DFT results

At the PW91 level, the (010) surface of GaAlS3 in Cc (9.6 Å film) (remark: doubtful: it includes the strain energy of another functional's geometry) shows a γ_surf of 0.48 J m-2.

Experiment gives Sn (I41/amd) a mean surface energy of 0.69 J/m². According to DFT (LDA), a (110)-oriented surface of β-tin (10.5 Å thick layer) has a γ_surf of 0.68 J m-2.

According to PET-OMAD-S (machine-learned potential), a (100)-oriented surface of Na2TeO3 (disodium tellurite) in Pma2 (10.6 Å thick layer) has a γ_surf of 0.39 J m-2.

According to PET-OMat-S (machine-learned potential), a (001)-oriented surface of CoNiSi2 in P21 (8.8 Å thick layer) has a γ_surf of 1.17 J m-2.

According to PET-OMat-S (machine-learned potential), a (001)-oriented surface of TiIrSi2 in P21/m (6.0 Å thick layer) has a γ_surf of 1.82 J m-2.

According to DFT-PBE, a (11-20)-oriented surface of Al2PSb in R3m (18.5 Å thick layer) (remark: doubtful: it includes the strain energy of another functional's geometry) has a γ_surf of 0.54 J m-2.

According to DFT-PBEsol, the (110) surface of LiNiAl2 in Fm-3m (8.3 Å film) (remark: doubtful: it includes the strain energy of another functional's geometry) has a γ_surf of 1.36 J m-2.

Experiment gives the (110) surface of GaP (F-43m) a surface energy of 1.9 J/m² (zinc-blende, (110) face). At the PBE+D3(BJ) level, a (110)-oriented surface of GaP (gallium(III) phosphide) (3.8 Å thick layer) shows a γ_surf of 0.82 J m-2.

According to MACE-MPA-0+D3(BJ) (machine-learned potential), a (100)-oriented surface of orthorhombic strontium stannate in Pnma (8.7 Å thick layer) has a γ_surf of 1.45 J m-2.

According to MACE-MPA-0 (machine-learned potential), a (100)-oriented surface of Sr2HfTiO6 in I4/m (5.5 Å thick layer) has a γ_surf of 0.87 J m-2.

At the r2SCAN+D3(BJ) level, a (11-20)-oriented surface of Cu2InScO4 in P-3m1 (4.9 Å thick layer) shows a γ_surf of 1.37 J m-2.

According to DFT-PBE, a (110)-oriented surface of LuNbO4 (lutetium niobate) in I41/amd (10.1 Å thick layer) (remark: doubtful: it includes the strain energy of another functional's geometry) has a γ_surf of 0.77 J m-2.

According to DFT-PBE, a (11-20)-oriented surface of TaNbC2 in P-6m2 (4.5 Å thick layer) (remark: doubtful: it includes the strain energy of another functional's geometry) has a γ_surf of 2.64 J m-2.

According to PBE+D3(BJ), a (11-20)-oriented surface of LiInTe2 (lithium indium telluride) in P3m1 (9.0 Å thick layer) (remark: doubtful: it includes the strain energy of another functional's geometry) has a γ_surf of 0.35 J m-2.

At the DFT-PBEsol level, a (11-20)-oriented surface of LiCdO2 in R-3m (6.4 Å thick layer) shows a γ_surf of 0.99 J m-2.

According to DFT (LDA), the (11-20) surface of MgZnO2 in R-3m (6.1 Å film) (remark: doubtful: it includes the strain energy of another functional's geometry) has a γ_surf of 2.05 J m-2.

According to PET-OMAD-S (machine-learned potential), a (11-20)-oriented surface of Ge2Si3C3Sn2 in R3m (5.4 Å thick layer) has a γ_surf of 1.02 J m-2.

When TiO2 (rutile, P42/mnm) is measured, the mean surface energy is 2.2 J/m² (calorimetry). According to Buckingham (force field), a (100)-oriented surface of titania-II (6.8 Å thick layer) has a γ_surf of 2.42 J m-2.

According to PW91, a (11-20)-oriented surface of CsRbH2 in R-3m (8.8 Å thick layer) (remark: doubtful: it includes the strain energy of another functional's geometry) has a γ_surf of 0.20 J m-2.

At the DFT-r2SCAN level, the (110) surface of FeCo3B2 in Fmm2 (3.6 Å film) (remark: doubtful: it includes the strain energy of another functional's geometry) shows a γ_surf of 2.57 J m-2.

At the DFT-PBE level, the (100) surface of CsRb4Ca2As3 in I4/mmm (8.2 Å film) shows a γ_surf of 0.27 J m-2.

According to DFT-PBEsol, a (11-20)-oriented surface of Hg3STe2 in P3m1 (4.5 Å thick layer) has a γ_surf of 0.11 J m-2.

At the r2SCAN+rVV10 level, a (100)-oriented surface of WMo2 in Fmmm (7.8 Å thick layer) (remark: doubtful: it includes the strain energy of another functional's geometry) shows a γ_surf of 4.11 J m-2.

At the MS2 level, a (11-20)-oriented surface of GaAlP2 in R3m (11.6 Å thick layer) (remark: doubtful: it includes the strain energy of another functional's geometry) shows a γ_surf of 0.98 J m-2.

At the PET-MAD-S 1.6 (machine-learned potential) level, a (10-10)-oriented surface of CdZrN2 in R-3m (3.8 Å thick layer) shows a γ_surf of 1.62 J m-2.

At the DFT (LDA) level, a (001)-oriented surface of scheelite-type rubidium pertechnetate (9.8 Å thick layer) (remark: doubtful: it includes the strain energy of another functional's geometry) shows a γ_surf of 0.22 J m-2.

According to DFT-r2SCAN, a (001)-oriented surface of huebnerite manganese(II) tungstate (10.0 Å thick layer) (remark: doubtful: it includes the strain energy of another functional's geometry) has a γ_surf of 1.14 J m-2.

At the PET-OMat-S (machine-learned potential) level, the (11-20) surface of KYS2 in R-3m (10.1 Å film) shows a γ_surf of 0.66 J m-2.

At the optB88-vdW level, a (11-20)-oriented surface of Ir2GaPb in P-6m2 (3.9 Å thick layer) (remark: doubtful: it includes the strain energy of another functional's geometry) shows a γ_surf of 1.08 J m-2.

At the PET-OMAD-S (machine-learned potential) level, the (100) surface of PtNiSi2 in Pmn21 (7.0 Å film) shows a γ_surf of 1.85 J m-2.

According to DFT (LDA), a (100)-oriented surface of Pd2InAs in Pmn21 (7.1 Å thick layer) has a γ_surf of 1.28 J m-2.

At the DFT-r2SCAN level, a (11-20)-oriented surface of NiAgIn in P3m1 (4.4 Å thick layer) shows a γ_surf of 0.94 J m-2.